ScPtGa (space group #189) by vdW-DF-cx (remark: doubtful: it includes the strain energy of another functional's geometry) => formation enthalpy -1.09 eV atom⁻¹
SrAu₂Sn (space group #166) by SCAN => theoretical energy band gap 0.00 eV
MgZn4Se2Te3 (space group I-4m2), +2.4% uniaxial strain along [001], other dimensions held by HISS+SOC => theoretical energy band gap 2.01 eV
Ca3MgO (space group Pm-3m) by SevenNet-l3i5 (machine-learned potential) => lowest q = 0 optical phonon frequency ν_opt (minus sign if imaginary) 129.9 1/cm
Mg₆Hf₂ZrIn₃ (space group #12), at p = 2 GPa by MACE-MPA-0 (machine-learned potential) => lowest q = 0 optical phonon frequency ν_opt (minus sign if imaginary) 70.52 1/cm
MgCd₂S₃ (space group #156) by DFT (LDA) (remark: doubtful: it includes the strain energy of another functional's geometry) => formation enthalpy -0.92 eV atom⁻¹
Fe₄Ga₃ (space group #139) by PET-OMat-S (machine-learned potential) => bulk modulus B0 114 GPa
InSn3 (space group I4/mmm) by MACE-MPA-0 (machine-learned potential) => formation enthalpy 0.03 eV atom⁻¹